Formula & Case & Method & Remark & 2D density of N(film)···Ir(electrode) close contacts [per nm²] & Closest N(film)···Ir(electrode) contact [Å] & Mean interfacial bond length between film N and electrode Ir [Å] & 2D density of Al(film)···Ir(electrode) close contacts [per nm²] & Closest Al(film)···Ir(electrode) contact [Å] & Mean interfacial bond length between film Al and electrode Ir [Å] \\
\hline
short-circuited Ir(111)/wurtzite Al$_{0.86}$B$_{0.14}$N(0001)/Ir(111) capacitor & film of 8 cation planes, ordered alloy, rarer cation arranged in zigzag chains, cubic close-packed Ir strained in-plane to the film, abrupt interfaces and a single domain, interface the polarization is directed away from & r²SCAN+rVV10 & not checked against measurements & 12.6 & 2.12 & 2.22 & 16.1 & 2.71 & 2.88 \\